Computed values

At the optB86b-vdW level, a neutral Hf vacancy (V_Hf) in Hf2Ta3C5 [C2/m] (30-atom cell) shows a density of electronic states g(E) within roughly 0.4 eV on either side of the Fermi level of 0.237 states/eV per atom.
At the PBE level, Ga replacing Si (Ga_Si) in ZrSi2 [Fddd] (1 in 24) shows a density of electronic states g(E) within roughly 0.4 eV on either side of the Fermi level of 0.382 states/eV per atom.
According to r²SCAN, HfZrN2 [Pmma] has a density of electronic states g(E) within roughly 0.4 eV on either side of the Fermi level of 0.244 states/eV per atom.
At the PBE level, Hf2Mo2C3 [R3m] shows a density of electronic states g(E) within roughly 0.4 eV on either side of the Fermi level of 0.478 states/eV per atom.
At the PBEsol level, neutral interstitial vanadium in ZrVSe4 [Pc] (24-atom cell) shows a density of electronic states g(E) within roughly 0.4 eV on either side of the Fermi level of 0.435 states/eV per atom, a spin polarization near the Fermi level of 68.30 %, a total magnetic moment per cell of 8.933 Bohr magnetons and a highest spin magnetic moment among all atomic sites of 1.762 Bohr magnetons.
According to LDA, Cu6AlSn [Pmm2] has a density of electronic states g(E) within roughly 0.4 eV on either side of the Fermi level of 0.289 states/eV per atom and a max. Γ phonon freq. (computed cell) of 327.2 cm^-1.
At the PBEsol level, a neutral vanadium vacancy (Vac_V) in Ta2V [I4/mmm] (27-atom cell) shows a density of electronic states g(E) within roughly 0.4 eV on either side of the Fermi level of 1.355 states/eV per atom.
According to WC, C49 HfGe2 has a density of electronic states g(E) within roughly 0.4 eV on either side of the Fermi level of 0.278 states/eV per atom.
According to PW91, Al substituting for Si (site 3 of 6) in Si6Ge5Sn [P3m1] (16.7% Al) has a density of electronic states g(E) within roughly 0.4 eV on either side of the Fermi level of 0.147 states/eV per atom.
According to optB88-vdW, Sb substituting for S (site 2 of 2) in Hf3S2Se3Te [P3m1] (1 in 8) has a density of electronic states g(E) within roughly 0.4 eV on either side of the Fermi level of 0.218 states/eV per atom.
At the r2SCAN+D3(BJ) level, NbW3Se8 [Pmm2] shows a density of electronic states g(E) within roughly 0.4 eV on either side of the Fermi level of 0.265 states/eV per atom.
According to r2SCAN+rVV10, ordered W0.6Mo0.4N [Cm] has a density of electronic states g(E) within roughly 0.4 eV on either side of the Fermi level of 0.507 states/eV per atom.
At the PBE+D3(BJ) level, a neutral Cu vacancy (site 3 of 3) in CdCu3O4 [P3m1] (32-atom cell) shows a density of electronic states g(E) within roughly 0.4 eV on either side of the Fermi level of 0.840 states/eV per atom, a spin polarization near the Fermi level of -27.89 %, a total magnetic moment per cell of 8.871 Bohr magnetons and a highest spin magnetic moment among all atomic sites of 0.520 Bohr magnetons.
At the r²SCAN level, Sb replacing Sn (Sb_Sn) (site 2 of 2) in ordered Sn0.2Ge0.8 [Cm] (1 in 6) shows a density of electronic states g(E) within roughly 0.4 eV on either side of the Fermi level of 0.130 states/eV per atom.
At the PBE level, PtSTe [P3m1] shows a density of electronic states g(E) within roughly 0.4 eV on either side of the Fermi level of 0.276 states/eV per atom.
According to PBEsol, Hf3Ru3As2P [P3] has a density of electronic states g(E) within roughly 0.4 eV on either side of the Fermi level of 0.483 states/eV per atom.
At the PBE level, a two-dimensional (2D) nanosheet of SbVSe4 shows a density of electronic states g(E) within roughly 0.4 eV on either side of the Fermi level of 0.534 states/eV per atom, a spin polarization near the Fermi level of 37.45 % and a highest spin magnetic moment among all atomic sites of 0.876 Bohr magnetons.
At the revTPSS level, ZrTi3Re8 [P3m1] shows a density of electronic states g(E) within roughly 0.4 eV on either side of the Fermi level of 1.060 states/eV per atom.
According to PBE, Zn replacing Al (Zn_Al) (site 1 of 2) in GaAl2BSb4 [P3m1] (1 in 8) has a density of electronic states g(E) within roughly 0.4 eV on either side of the Fermi level of 0.109 states/eV per atom.
According to PBEsol, a neutral Ag vacancy (V_Ag) (next to 1 Bi, 3 In and 10 Li) in Li4Ag2InBi [R3m] (32-atom cell) has a density of electronic states g(E) within roughly 0.4 eV on either side of the Fermi level of 0.270 states/eV per atom.
At the PBEsol level, Ti3Sb [Pm-3n] shows a density of electronic states g(E) within roughly 0.4 eV on either side of the Fermi level of 1.483 states/eV per atom.
According to PBEsol, BaSn5 [P6/mmm] (remark: doubtful) has a density of electronic states g(E) within roughly 0.4 eV on either side of the Fermi level of 0.424 states/eV per atom.
At the r²SCAN level, Cd substituting for Sb in Hf6NiSb2 [P31m] (1 in 6) shows a density of electronic states g(E) within roughly 0.4 eV on either side of the Fermi level of 0.649 states/eV per atom.
According to PBE, a neutral C vacancy (V_C) in LaB4C2 [Amm2] (28-atom cell) has a density of electronic states g(E) within roughly 0.4 eV on either side of the Fermi level of 0.149 states/eV per atom.